Relaxed structures from a DFT study of interstitial O near the interface of amorphous Al2O3 on amorphous SiO2

They can include metastable forms and reference structures, such as a clean host or a free molecule. Learned potentials proposed many of the starting structures, and made any amorphous part.

A periodic cell (Al52O149Si35), relaxed in r2SCAN:
236
Lattice="11 0 0 0 11 0 0 0 24.3453" pbc="T T T"
Al 2.393 8.411 0.038
Al 5.364 0.994 0.148
Al 2.513 2.911 0.139
O 2.879 6.34 0.19
Si 7.129 7.41 0.235
O 1.06 1.952 0.363
Si 8.903 5.148 0.4
O 4.2 8.693 0.355
O 4.086 2.16 0.512
Al 6.001 4.809 0.577
O 2.4 10.29 0.593
Al 0.897 0.213 0.751
Al 10.527 2.804 0.834
O 7.654 4.344 1.129
O 9.447 1.535 1.162
O 6.072 6.537 1.167
Al 9.849 7.761 1.22
O 8.089 8.307 1.236
O 9.55 6.035 1.635
Al 3.852 9.998 1.616
O 1.864 7.993 1.686
O 5.145 0.19 1.753
O 2.647 3.709 1.765
Al 2.386 6.31 1.924
O 5.439 4.112 2.076
Al 4.178 2.946 2.185
O 10.925 3.54 2.39
Al 8.508 1.265 2.549
O 0.624 10.86 2.494
O 10.512 8.533 2.589
Al 7.404 9.096 2.819
O 7.5 10.835 2.779
Al 5.437 6.771 2.904
O 5.793 8.464 2.929
Al 1.258 9.187 2.867
Al 7.136 4.104 2.991
Al 10.324 5.143 2.981
O 1.192 5.535 2.951
O 7.089 2.271 3.081
Al 1.522 3.679 3.192
O 3.692 6.43 3.17
O 3.065 9.867 3.177
Al 5.937 0.861 3.291
O 4.425 1.989 3.639
O 8.764 4.373 3.685
Al 0.326 0.877 3.907
O 9.602 1.353 3.949
O 1.674 1.986 3.873
O 6.379 5.617 3.923
O 8.378 8.393 4.08
O 10.155 6.272 4.308
Al 10.191 7.999 4.317
O 2.767 4.064 4.434
O 0.974 8.54 4.502
Al 3.865 10.288 4.68
O 5.554 10.807 4.695
Al 3.031 5.753 4.764
Al 3.164 2.332 4.989
Al 9.127 5.197 5.333
Al 9.404 2.371 5.389
O 10.894 3.285 5.389
O 0.251 10.889 5.434
O 2.991 0.529 5.604
O 3.551 8.797 5.598
O 4.407 5.711 5.81
Al 6.223 5.944 5.753
Al 7.885 8.228 5.791
O 8.011 6.399 6.019
Al 1.866 8.322 5.958
O 8.408 3.664 6.072
O 1.992 6.581 6.108
O 6.105 7.736 6.141
O 7.967 10.042 6.131
O 9.837 8.348 6.168
Al 6.51 0.069 6.275
O 6.523 1.759 6.373
Al 9.696 10.428 6.412
Al 1.584 0.146 6.582
O 9.496 1.226 6.716
O 3.528 2.954 6.687
O 10.321 5.466 6.696
Al 4.725 8.526 6.857
Al 10.989 3.905 6.999
O 6.103 4.609 7.023
Al 7.106 3.169 7.115
Al 4.337 4.546 7.257
O 1.689 9.504 7.34
O 5.588 9.997 7.277
Al 9.816 6.882 7.585
O 1.254 1.447 7.702
O 1.549 4.223 7.673
Al 1.839 5.936 7.821
O 10.179 10.458 8.147
Al 2.507 2.793 8.243
Al 10.477 1.307 8.327
O 3.541 5.868 8.325
O 10.134 3.102 8.355
O 0.462 6.956 8.441
O 8.795 8.079 8.522
O 3.974 8.706 8.501
O 8.716 5.676 8.727
O 7.387 0.614 8.794
O 7.359 3.297 8.93
O 4.25 3.614 8.974
Al 2.412 9.373 9.007
Al 5.614 9.531 9.004
Al 9.092 9.637 9.216
Al 8.983 4.034 9.314
O 7.363 10.192 9.3
Al 7.752 6.971 9.409
O 6.232 7.91 9.631
O 5.049 0.02 9.746
Al 5.838 3.664 9.808
O 1.916 2.703 9.932
O 2.403 10.841 9.972
Al 3.709 5.321 10.118
O 10.764 1.035 10.188
O 1.751 5.434 10.158
Al 0.678 6.855 10.221
O 1.89 8.192 10.295
O 5.619 5.296 10.379
Al 6.63 0.755 10.514
Al 1.548 1.22 10.816
O 9.583 9.819 10.837
O 9.767 4.126 10.87
O 5.905 2.439 11.101
O 7.779 6.717 11.14
O 3.998 6.853 11.122
Al 4.014 10.804 11.147
O 8.233 1.079 11.207
Al 5.859 6.952 11.233
O 10.312 7.218 11.162
Si 9.649 0.358 11.276
Al 1.505 3.941 11.263
Si 2.916 7.96 11.619
O 3.306 4.143 11.677
O 3.672 9.295 11.899
O 5.761 10.977 11.951
O 3.054 0.953 12.085
Si 9.06 7.042 12.145
O 0.941 2.368 12.187
O 7.581 3.988 12.224
Si 9.17 4.257 12.372
Si 6.412 2.993 12.613
O 0.874 4.935 12.589
O 10.31 0.542 12.745
O 1.964 7.354 12.753
O 6.025 7.78 12.777
O 9.269 5.717 13.042
O 8.599 8.23 13.136
Si 10.805 1.985 13.319
O 5.297 3.932 13.315
Si 3.686 4.031 13.275
O 9.697 3.127 13.368
Si 6.078 0.266 13.509
O 6.786 1.739 13.561
Si 1.603 5.968 13.556
Si 3.233 1.088 13.719
Si 7.101 8.429 13.782
O 3.134 2.68 14.004
O 3.032 5.301 14.043
O 6.924 10.039 14.083
O 4.633 0.458 14.215
O 2.114 0.214 14.475
O 0.64 6.411 14.753
O 0.172 1.789 14.872
O 7.048 7.75 15.249
Si 1.05 0.657 15.614
O 0.206 10.41 16.147
Si 10.963 6.541 16.195
O 9.785 5.452 16.444
O 10.327 8.015 16.426
O 1.825 1.317 16.843
Si 6.862 7.863 16.843
O 5.39 7.313 17.229
O 1.131 6.309 17.276
O 7.08 9.44 17.296
Si 10.671 9.36 17.254
O 8.151 1.203 17.611
O 7.788 6.749 17.566
O 1.727 3.769 17.657
Si 8.831 5.539 17.762
O 3.211 8.369 17.923
O 8.186 4.033 17.97
Si 1.875 2.248 18.138
O 9.432 9.983 18.06
Si 7.954 10.603 18.078
Si 1.86 5.265 18.246
O 3.413 5.726 18.269
Si 4.215 7.146 18.29
O 0.713 9.005 18.421
Si 8.005 2.535 18.6
O 3.305 2.023 18.866
O 9.747 6.084 18.992
Si 2.196 9.017 18.995
O 0.749 1.77 19.227
O 6.519 2.298 19.241
O 2.598 10.533 19.287
O 7.276 10.774 19.553
O 1.114 5.241 19.695
O 4.719 7.29 19.842
Si 3.326 0.805 19.938
O 9.051 2.437 19.86
O 4.827 0.407 20.233
Si 6.33 0.957 20.158
Si 10.675 5.746 20.277
O 2.326 8.114 20.337
Si 0.801 1.417 20.827
O 9.733 4.71 21.075
Si 3.659 7.53 21.055
O 2.389 1.258 21.207
Si 9.571 3.143 21.24
O 10.993 0.103 21.28
O 10.999 6.843 21.383
O 0.054 2.603 21.625
O 6.628 1.332 21.671
O 3.373 6.198 21.912
O 4.289 8.64 22.048
O 9.919 8.981 22.126
O 8.533 2.869 22.445
Si 10.122 10.521 22.535
Si 0.017 7.88 22.606
O 8.702 0.258 22.723
Si 7.717 1.525 22.831
O 1.528 8.367 22.914
O 2.495 4.066 23.241
Si 3.431 5.365 23.294
Si 5.056 9.147 23.344
O 5.136 10.718 23.38
O 6.468 8.355 23.49
O 4.963 4.908 23.593
O 8.01 6.228 23.867
O 10.498 7.362 24.048
O 10.852 10.515 23.959
O 6.888 1.73 24.199
O 10.019 4.173 24.211

A periodic cell (Al52O149Si35, charge +1, net moment 1 μB), relaxed in r2SCAN:
236
Lattice="11 0 0 0 11 0 0 0 24.3453" pbc="T T T"
Al 2.396 8.389 0.014
Al 5.366 0.99 0.111
Al 2.515 2.902 0.116
O 2.886 6.339 0.169
Si 7.134 7.399 0.219
O 4.201 8.694 0.339
O 1.064 1.946 0.359
Si 8.915 5.141 0.391
O 4.087 2.149 0.491
Al 6.017 4.799 0.56
O 2.382 10.282 0.574
Al 0.882 0.206 0.733
Al 10.535 2.797 0.832
O 7.669 4.333 1.126
O 9.464 1.524 1.176
O 6.082 6.528 1.162
Al 9.858 7.751 1.192
O 8.098 8.297 1.219
O 9.553 6.03 1.631
Al 3.835 10.006 1.577
O 5.143 0.18 1.722
O 2.662 3.706 1.747
O 1.879 7.984 1.673
Al 2.401 6.303 1.904
O 5.457 4.097 2.063
Al 4.19 2.936 2.157
O 10.935 3.528 2.396
O 0.622 10.853 2.486
Al 8.518 1.245 2.552
O 10.525 8.512 2.569
Al 7.424 9.072 2.799
Al 1.263 9.181 2.84
O 7.501 10.816 2.769
O 1.208 5.53 2.937
Al 5.454 6.755 2.894
Al 7.149 4.088 2.973
Al 10.337 5.137 2.966
O 5.819 8.442 2.96
O 7.099 2.253 3.095
Al 5.938 0.846 3.233
Al 1.542 3.675 3.167
O 3.706 6.418 3.16
O 3.071 9.867 3.155
O 4.432 1.985 3.622
O 8.775 4.36 3.677
Al 0.334 0.875 3.893
O 1.683 1.983 3.864
O 6.386 5.595 3.926
O 9.599 1.319 3.967
O 8.401 8.363 4.062
O 10.178 6.242 4.318
Al 10.21 7.971 4.291
O 2.768 4.06 4.436
O 0.982 8.541 4.485
Al 3.043 5.748 4.745
Al 3.864 10.286 4.652
O 5.555 10.825 4.669
Al 3.167 2.332 4.974
Al 9.129 5.154 5.316
Al 9.413 2.317 5.416
O 10.902 3.212 5.434
O 0.269 10.887 5.431
O 3.011 0.529 5.596
O 3.569 8.795 5.586
Al 6.232 5.921 5.746
O 4.412 5.711 5.815
Al 7.903 8.196 5.764
Al 1.879 8.322 5.933
O 8.03 6.369 6.024
O 8.375 3.604 6.053
O 1.995 6.581 6.093
O 7.986 10.017 6.095
Al 6.509 0.004 6.195
O 6.127 7.714 6.154
O 9.85 8.328 6.16
Al 9.727 10.383 6.391
Al 1.604 0.147 6.57
O 6.553 1.632 6.654
O 3.536 2.952 6.694
O 10.31 5.413 6.697
O 9.49 1.173 6.751
Al 4.734 8.503 6.847
Al 10.999 3.871 7.018
O 6.102 4.582 7.028
Al 7.113 3.152 7.163
Al 4.333 4.55 7.256
O 1.72 9.501 7.326
O 5.602 9.982 7.263
Al 9.798 6.838 7.558
O 1.276 1.437 7.712
O 1.551 4.22 7.691
Al 1.83 5.94 7.794
O 10.267 10.415 8.132
Al 10.508 1.283 8.316
Al 2.518 2.796 8.251
O 3.528 5.883 8.322
O 10.13 3.074 8.377
O 0.443 6.936 8.432
O 8.792 8.046 8.505
O 3.998 8.725 8.511
O 8.701 5.656 8.732
O 7.568 0.643 9.026
O 7.355 3.293 8.983
O 4.252 3.635 8.993
Al 2.425 9.38 8.992
Al 5.62 9.54 8.985
O 7.493 10.265 9.025
Al 9.207 9.565 9.177
Al 8.99 4.026 9.334
Al 7.748 6.957 9.419
O 6.272 7.982 9.647
O 5.149 0.022 9.799
Al 5.834 3.723 9.829
O 1.919 2.705 9.946
O 2.456 10.859 9.964
Al 3.693 5.354 10.12
O 10.766 0.998 10.191
O 1.748 5.444 10.18
Al 0.67 6.859 10.213
O 1.878 8.211 10.274
O 5.626 5.359 10.365
Al 6.52 0.879 10.684
Al 1.565 1.227 10.833
O 9.448 9.849 10.833
O 9.746 4.131 10.894
O 3.995 6.886 11.119
O 10.291 7.273 11.128
O 8.205 1.14 11.17
O 5.87 2.528 11.17
O 7.77 6.737 11.153
Al 5.856 7.007 11.247
Al 4.001 10.803 11.164
Si 9.629 0.378 11.266
Al 1.51 3.947 11.28
Si 2.89 7.972 11.613
O 3.311 4.171 11.696
O 3.649 9.304 11.911
O 5.709 0.032 12.04
O 3.055 0.967 12.097
Si 9.056 7.09 12.145
O 0.915 2.351 12.193
O 7.57 4.047 12.287
Si 9.171 4.3 12.401
O 0.855 4.923 12.602
O 10.216 0.574 12.749
Si 6.391 3.08 12.698
O 1.913 7.353 12.712
O 6.021 7.848 12.778
O 9.291 5.77 13.04
O 8.591 8.283 13.126
Si 10.776 1.999 13.337
Si 3.655 4.077 13.306
O 9.688 3.161 13.389
O 5.269 4 13.39
Si 6.045 0.316 13.603
O 6.775 1.785 13.589
Si 1.558 5.988 13.561
Si 3.201 1.121 13.741
Si 7.1 8.472 13.801
O 3.096 2.715 14.003
O 2.993 5.346 14.058
O 6.913 10.085 14.12
O 4.602 0.525 14.29
O 2.073 0.229 14.453
O 0.589 6.453 14.736
O 0.133 1.776 14.882
O 7.058 7.771 15.249
Si 1.025 0.65 15.625
Si 10.93 6.548 16.196
O 0.19 10.399 16.154
O 9.753 5.455 16.426
O 10.294 8.019 16.441
O 1.824 1.315 16.831
Si 6.853 7.87 16.85
O 1.117 6.295 17.246
O 5.372 7.321 17.197
O 7.07 9.444 17.304
Si 10.652 9.357 17.273
O 8.132 1.203 17.61
O 1.715 3.759 17.642
O 7.766 6.746 17.568
Si 8.809 5.533 17.755
O 3.192 8.362 17.905
O 8.165 4.029 17.957
Si 1.865 2.243 18.135
O 9.421 9.992 18.078
Si 7.941 10.608 18.093
Si 1.85 5.258 18.224
O 3.403 5.72 18.235
Si 4.202 7.141 18.264
O 0.701 8.996 18.429
Si 7.986 2.536 18.599
O 3.294 2.019 18.864
O 9.738 6.072 18.975
Si 2.191 9.011 18.988
O 0.735 1.756 19.215
O 6.5 2.301 19.239
O 2.596 10.528 19.27
O 7.264 10.782 19.566
O 1.109 5.24 19.674
O 4.716 7.279 19.813
Si 3.315 0.798 19.934
O 9.034 2.442 19.858
O 4.815 0.408 20.243
Si 6.314 0.966 20.164
Si 10.671 5.743 20.259
O 2.329 8.109 20.328
Si 0.785 1.403 20.817
Si 3.664 7.518 21.033
O 9.737 4.711 21.071
O 2.372 1.243 21.201
Si 9.566 3.145 21.234
O 10.975 0.091 21.271
O 10.997 6.851 21.352
O 0.046 2.594 21.615
O 6.612 1.358 21.675
O 3.382 6.186 21.892
O 4.295 8.623 22.032
O 9.899 8.969 22.129
O 8.538 2.873 22.45
Si 10.102 10.511 22.526
Si 0.01 7.873 22.586
O 8.684 0.254 22.711
Si 7.714 1.531 22.824
O 1.518 8.366 22.9
O 2.498 4.062 23.226
Si 3.438 5.357 23.273
Si 5.06 9.137 23.323
O 5.138 10.708 23.355
O 6.471 8.345 23.48
O 4.967 4.899 23.587
O 8.009 6.21 23.858
O 10.501 7.33 24.026
O 10.827 10.507 23.955
O 6.894 1.73 24.202
O 10.036 4.167 24.213

A periodic cell (Al52O149Si35, charge +1, net moment 1 μB), relaxed in r2SCAN:
236
Lattice="11 0 0 0 11 0 0 0 24.3453" pbc="T T T"
Al 2.397 8.389 0.015
Al 5.367 0.99 0.111
Al 2.516 2.903 0.117
O 2.887 6.339 0.17
Si 7.135 7.4 0.22
O 4.202 8.694 0.339
O 1.065 1.946 0.359
Si 8.916 5.141 0.392
O 4.088 2.149 0.492
Al 6.018 4.8 0.561
O 2.383 10.282 0.575
Al 0.883 0.206 0.734
Al 10.536 2.798 0.833
O 7.671 4.333 1.127
O 9.465 1.525 1.177
O 6.084 6.528 1.163
Al 9.86 7.752 1.194
O 8.1 8.298 1.22
O 9.554 6.031 1.633
Al 3.836 10.006 1.578
O 5.145 0.18 1.723
O 2.663 3.707 1.748
O 1.88 7.985 1.674
Al 2.402 6.303 1.905
O 5.458 4.098 2.064
Al 4.191 2.936 2.158
O 10.936 3.528 2.397
O 0.623 10.854 2.487
Al 8.52 1.246 2.553
O 10.526 8.513 2.571
Al 7.425 9.073 2.8
Al 1.264 9.182 2.841
O 7.503 10.817 2.77
O 1.209 5.53 2.938
Al 5.455 6.755 2.895
Al 7.15 4.088 2.974
Al 10.338 5.138 2.967
O 5.82 8.442 2.961
O 7.101 2.253 3.095
Al 5.94 0.846 3.233
Al 1.544 3.675 3.168
O 3.708 6.418 3.161
O 3.073 9.868 3.156
O 4.433 1.985 3.622
O 8.777 4.36 3.678
Al 0.335 0.875 3.893
O 1.684 1.984 3.865
O 6.388 5.596 3.927
O 9.6 1.319 3.967
O 8.402 8.362 4.062
O 10.179 6.243 4.319
Al 10.211 7.972 4.292
O 2.769 4.06 4.436
O 0.983 8.542 4.486
Al 3.045 5.749 4.746
Al 3.866 10.286 4.653
O 5.556 10.825 4.67
Al 3.169 2.332 4.974
Al 9.131 5.155 5.317
Al 9.414 2.318 5.417
O 10.903 3.212 5.435
O 0.27 10.887 5.432
O 3.012 0.529 5.597
O 3.571 8.795 5.586
Al 6.233 5.921 5.747
O 4.413 5.711 5.816
Al 7.905 8.196 5.765
Al 1.881 8.322 5.934
O 8.032 6.37 6.025
O 8.377 3.605 6.054
O 1.997 6.581 6.094
O 7.987 10.017 6.096
Al 6.51 0.004 6.196
O 6.128 7.715 6.155
O 9.851 8.329 6.16
Al 9.729 10.384 6.392
Al 1.606 0.148 6.571
O 6.555 1.633 6.654
O 3.538 2.952 6.694
O 10.312 5.413 6.697
O 9.491 1.173 6.752
Al 4.735 8.503 6.847
Al 0.001 3.871 7.019
O 6.104 4.582 7.029
Al 7.114 3.153 7.164
Al 4.335 4.55 7.257
O 1.721 9.501 7.327
O 5.603 9.983 7.263
Al 9.799 6.838 7.559
O 1.277 1.437 7.713
O 1.553 4.22 7.692
Al 1.831 5.94 7.795
O 10.269 10.415 8.132
Al 10.51 1.283 8.317
Al 2.519 2.796 8.252
O 3.529 5.883 8.323
O 10.131 3.074 8.377
O 0.445 6.936 8.433
O 8.793 8.046 8.505
O 4 8.725 8.512
O 8.703 5.657 8.733
O 7.57 0.643 9.026
O 7.356 3.293 8.984
O 4.254 3.636 8.994
Al 2.426 9.38 8.993
Al 5.622 9.54 8.985
O 7.495 10.265 9.024
Al 9.209 9.565 9.178
Al 8.991 4.026 9.335
Al 7.75 6.958 9.42
O 6.274 7.982 9.648
O 5.152 0.022 9.8
Al 5.836 3.724 9.829
O 1.92 2.706 9.947
O 2.458 10.859 9.964
Al 3.695 5.355 10.121
O 10.768 0.998 10.192
O 1.749 5.444 10.181
Al 0.671 6.859 10.214
O 1.879 8.211 10.274
O 5.628 5.359 10.366
Al 6.522 0.879 10.686
Al 1.567 1.227 10.834
O 9.45 9.849 10.834
O 9.747 4.131 10.895
O 3.997 6.886 11.12
O 10.293 7.273 11.129
O 8.207 1.14 11.171
O 5.872 2.528 11.171
O 7.771 6.738 11.154
Al 5.858 7.008 11.248
Al 4.003 10.803 11.164
Si 9.631 0.378 11.267
Al 1.512 3.947 11.28
Si 2.892 7.972 11.614
O 3.313 4.171 11.697
O 3.651 9.304 11.912
O 5.71 0.033 12.041
O 3.057 0.967 12.098
Si 9.057 7.091 12.146
O 0.917 2.351 12.194
O 7.572 4.047 12.289
Si 9.173 4.3 12.402
O 0.856 4.923 12.604
Si 6.392 3.08 12.7
O 1.915 7.353 12.713
O 10.218 0.574 12.751
O 6.023 7.848 12.779
O 9.293 5.771 13.041
O 8.593 8.283 13.128
Si 10.777 1.999 13.339
Si 3.657 4.077 13.307
O 9.69 3.161 13.391
O 5.271 4 13.392
Si 6.046 0.316 13.605
O 6.776 1.785 13.59
Si 1.559 5.988 13.562
Si 3.202 1.12 13.742
Si 7.101 8.472 13.802
O 3.098 2.714 14.004
O 2.994 5.346 14.06
O 6.915 10.085 14.121
O 4.603 0.525 14.292
O 2.075 0.228 14.453
O 0.591 6.453 14.737
O 0.135 1.775 14.883
O 7.059 7.771 15.251
Si 1.028 0.649 15.626
Si 10.932 6.547 16.197
O 0.192 10.399 16.155
O 9.755 5.455 16.427
O 10.297 8.018 16.443
O 1.828 1.314 16.83
Si 6.853 7.869 16.851
O 1.119 6.293 17.248
O 5.373 7.319 17.197
O 7.071 9.443 17.307
Si 10.654 9.357 17.274
O 8.133 1.202 17.611
O 1.714 3.757 17.644
O 7.768 6.745 17.569
Si 8.811 5.533 17.756
O 3.191 8.357 17.904
O 8.168 4.029 17.958
Si 1.867 2.24 18.136
O 9.421 9.991 18.079
Si 7.941 10.607 18.094
Si 1.851 5.256 18.226
O 3.405 5.716 18.237
Si 4.202 7.138 18.264
O 0.701 8.996 18.431
Si 7.987 2.536 18.6
O 3.295 2.018 18.867
O 9.739 6.072 18.977
Si 2.192 9.009 18.988
O 0.736 1.749 19.213
O 6.501 2.3 19.239
O 2.603 10.525 19.266
O 7.266 10.782 19.567
O 1.11 5.239 19.677
O 4.717 7.278 19.813
Si 3.316 0.795 19.934
O 9.035 2.441 19.859
O 4.817 0.408 20.247
Si 6.316 0.967 20.165
Si 10.672 5.742 20.261
O 2.331 8.108 20.329
Si 0.786 1.4 20.816
Si 3.666 7.518 21.033
O 9.737 4.71 21.072
O 2.371 1.236 21.201
Si 9.569 3.143 21.234
O 10.97 0.092 21.272
O 10.998 6.848 21.355
O 0.052 2.595 21.612
O 6.614 1.361 21.675
O 3.384 6.187 21.893
O 4.297 8.623 22.031
O 9.9 8.967 22.13
O 8.546 2.867 22.453
Si 10.101 10.509 22.527
Si 0.012 7.872 22.587
O 8.68 0.247 22.716
Si 7.716 1.529 22.826
O 1.519 8.366 22.901
O 2.499 4.062 23.226
Si 3.44 5.357 23.274
Si 5.061 9.137 23.323
O 5.14 10.709 23.355
O 6.472 8.346 23.48
O 4.969 4.9 23.588
O 8.011 6.211 23.859
O 10.504 7.33 24.028
O 10.827 10.507 23.956
O 6.895 1.73 24.203
O 10.037 4.168 24.214

A periodic cell (Al52O149Si35, charge +2), relaxed in r2SCAN:
236
Lattice="11 0 0 0 11 0 0 0 24.3453" pbc="T T T"
Al 2.415 8.369 0.018
Al 5.36 0.988 0.114
Al 2.51 2.901 0.115
O 2.882 6.343 0.167
Si 7.126 7.396 0.222
O 4.215 8.689 0.346
O 1.061 1.938 0.357
Si 8.9 5.132 0.388
O 4.079 2.146 0.492
Al 6.004 4.799 0.56
O 2.393 10.271 0.57
Al 0.901 0.196 0.728
Al 10.531 2.788 0.823
O 7.657 4.328 1.127
O 9.451 1.521 1.173
O 6.073 6.526 1.166
Al 9.847 7.75 1.2
O 8.089 8.291 1.227
O 9.553 6.024 1.619
Al 3.841 9.997 1.585
O 5.143 0.181 1.726
O 1.881 7.977 1.675
O 2.65 3.701 1.751
Al 2.398 6.294 1.907
O 5.447 4.091 2.062
Al 4.18 2.931 2.158
O 10.922 3.517 2.39
O 0.627 10.841 2.477
Al 8.514 1.238 2.559
O 10.525 8.504 2.574
Al 7.418 9.067 2.808
Al 1.268 9.17 2.844
O 7.497 10.812 2.777
O 1.184 5.518 2.916
Al 5.443 6.753 2.9
Al 7.132 4.086 2.971
Al 10.333 5.133 2.954
O 5.81 8.441 2.971
O 7.1 2.252 3.104
Al 5.934 0.846 3.237
Al 1.532 3.668 3.174
O 3.696 6.408 3.17
O 3.074 9.863 3.16
O 4.428 1.985 3.624
O 8.768 4.374 3.666
Al 0.338 0.854 3.888
O 1.672 1.98 3.873
O 6.38 5.588 3.925
O 9.607 1.313 3.962
O 8.4 8.353 4.066
O 10.175 6.233 4.315
Al 10.211 7.969 4.296
O 2.752 4.06 4.442
O 0.986 8.525 4.488
Al 3.868 10.278 4.66
O 5.558 10.837 4.683
Al 3.05 5.743 4.767
Al 3.165 2.329 4.978
Al 9.136 5.135 5.323
Al 9.422 2.302 5.416
O 10.883 3.243 5.419
O 0.274 10.875 5.427
O 3.013 0.525 5.596
O 3.574 8.785 5.59
Al 6.238 5.91 5.749
O 4.421 5.703 5.824
Al 7.908 8.181 5.772
Al 1.883 8.314 5.941
O 8.361 3.579 6.032
O 8.032 6.352 6.015
O 2.001 6.574 6.109
O 7.993 10.008 6.097
O 6.133 7.702 6.161
O 9.854 8.319 6.159
Al 6.514 10.983 6.207
Al 9.737 10.371 6.392
Al 1.608 0.142 6.571
O 9.502 1.164 6.748
O 6.57 1.603 6.73
O 3.545 2.946 6.691
O 10.307 5.408 6.701
Al 4.734 8.48 6.855
Al 0.011 3.87 7.019
O 6.111 4.569 7.029
Al 7.129 3.152 7.187
Al 4.341 4.543 7.267
O 1.721 9.499 7.327
O 5.603 9.965 7.267
Al 9.804 6.834 7.571
O 1.277 1.44 7.703
O 1.564 4.217 7.687
Al 1.84 5.937 7.822
O 10.273 10.409 8.133
Al 10.516 1.281 8.317
Al 2.529 2.792 8.256
O 3.543 5.88 8.331
O 10.13 3.072 8.369
O 0.444 6.938 8.438
O 8.778 8.046 8.492
O 3.994 8.718 8.514
O 8.711 5.659 8.739
O 7.555 0.655 9.019
O 7.367 3.303 8.996
O 4.261 3.625 8.989
Al 2.423 9.382 8.996
Al 5.609 9.534 8.991
O 7.491 10.282 8.995
Al 9.199 9.563 9.165
Al 9.005 4.03 9.345
Al 7.744 6.956 9.423
O 6.273 7.988 9.654
O 5.145 0.021 9.795
Al 5.838 3.732 9.831
O 1.916 2.707 9.945
O 2.457 10.862 9.963
Al 3.698 5.363 10.132
O 10.77 0.992 10.189
O 1.748 5.449 10.168
Al 0.67 6.867 10.223
O 1.879 8.216 10.278
O 5.627 5.368 10.363
Al 6.509 0.891 10.671
Al 1.575 1.229 10.838
O 9.395 9.867 10.825
O 9.774 4.136 10.898
O 8.205 1.171 11.14
O 3.996 6.893 11.128
O 10.284 7.298 11.121
O 5.868 2.536 11.167
O 7.769 6.741 11.157
Al 4.004 10.806 11.167
Si 9.623 0.393 11.256
Al 1.508 3.95 11.275
Al 5.857 7.015 11.256
Si 2.891 7.98 11.62
O 3.312 4.18 11.689
O 3.649 9.312 11.919
O 5.72 0.038 12.033
O 3.064 0.979 12.092
Si 9.054 7.103 12.146
O 0.912 2.348 12.194
O 7.584 4.05 12.267
Si 9.184 4.31 12.402
O 0.859 4.931 12.596
O 10.183 0.589 12.747
Si 6.401 3.09 12.691
O 1.904 7.361 12.711
O 6.023 7.86 12.781
O 9.298 5.782 13.037
O 8.593 8.294 13.127
Si 10.772 2.005 13.341
Si 3.663 4.088 13.3
O 9.695 3.176 13.399
O 5.278 4.01 13.381
Si 6.055 0.327 13.597
O 6.795 1.792 13.573
Si 1.561 5.993 13.56
Si 3.21 1.135 13.737
Si 7.102 8.483 13.802
O 3.099 2.728 13.997
O 3 5.358 14.051
O 6.918 10.096 14.121
O 4.614 0.547 14.283
O 2.085 0.237 14.445
O 0.592 6.45 14.738
O 0.13 1.765 14.882
O 7.06 7.78 15.25
Si 1.036 0.646 15.619
O 0.212 10.388 16.148
Si 10.93 6.549 16.194
O 9.752 5.455 16.428
O 10.29 8.017 16.444
O 1.831 1.314 16.827
Si 6.852 7.878 16.847
O 5.373 7.329 17.199
O 1.113 6.299 17.251
O 7.069 9.45 17.308
Si 10.657 9.358 17.267
O 8.12 1.21 17.605
O 1.718 3.761 17.637
O 7.766 6.754 17.57
Si 8.803 5.536 17.749
O 3.184 8.354 17.906
O 8.153 4.036 17.953
Si 1.873 2.245 18.126
O 9.425 10.008 18.063
Si 7.942 10.613 18.086
Si 1.854 5.259 18.219
O 3.407 5.718 18.236
Si 4.202 7.14 18.265
O 0.693 8.996 18.436
Si 7.979 2.543 18.589
O 3.297 2.019 18.864
O 9.725 6.064 18.982
Si 2.186 9.011 18.987
O 0.737 1.764 19.208
O 6.499 2.304 19.245
O 2.597 10.528 19.262
O 7.274 10.787 19.567
O 1.112 5.242 19.672
O 9.033 2.455 19.847
O 4.714 7.283 19.815
Si 3.317 0.795 19.928
O 4.816 0.402 20.244
Si 6.313 0.962 20.159
Si 10.677 5.744 20.252
O 2.326 8.116 20.334
Si 0.79 1.409 20.803
Si 3.663 7.519 21.033
O 9.749 4.712 21.078
O 2.369 1.234 21.197
Si 9.566 3.145 21.224
O 10.956 0.107 21.262
O 10.995 6.851 21.353
O 0.044 2.59 21.613
O 6.609 1.365 21.671
O 3.37 6.187 21.89
O 4.286 8.619 22.043
O 9.909 8.979 22.114
O 8.535 2.868 22.439
Si 10.098 10.524 22.52
Si 0.011 7.874 22.582
O 8.675 0.251 22.717
Si 7.706 1.531 22.826
O 1.513 8.368 22.912
O 2.483 4.065 23.23
Si 3.431 5.356 23.269
Si 5.065 9.136 23.325
O 5.149 10.707 23.354
O 6.476 8.343 23.476
O 4.957 4.896 23.585
O 8 6.205 23.858
O 10.826 10.517 23.947
O 10.476 7.353 24.017
O 6.889 1.733 24.202
O 10.018 4.155 24.205
